Ga2PAs (P3m1), +3% (0001) biaxial strain; GFN1-xTB (tight binding); strain energy Es 16.10 meV atom⁻¹; mean in-plane normal stress in the tension-positive convention 3.559 GPa
BiTaS2Se2 (P3m1); r2SCAN (remark: doubtful: it includes the strain energy of another functional's geometry); formation energy -0.4 eV per atom